## P21/c Ba2Bi2O5(100) on F-43m BeSe(111)A
r²SCAN+rVV10 with HSE06 band edges results
valence offset (film less substrate): -1.09 eV
conduction offset (film less substrate): -1.73 eV

## cubic ScN(100) on a SiC(110) [F-43m] substrate
r²SCAN+rVV10 results
remark: this method missed its lab check
valence offset (film less substrate): 0.36 eV
conduction offset (film less substrate): -1.02 eV

## tetragonal Si3Ge(112) [diamond structure (110)] on a tetragonal CuGaS2(110) substrate
r²SCAN+rVV10 results
remark: not checked against measurements
valence offset (film less substrate): 0.63 eV
conduction offset (film less substrate): -0.20 eV

## tetragonal ZnSnAs2(100) on a cubic AlAs(100) substrate, lattice match 2
HSE06 hybrid DFT results
remark: not checked against measurements
valence offset (film less substrate): 0.58 eV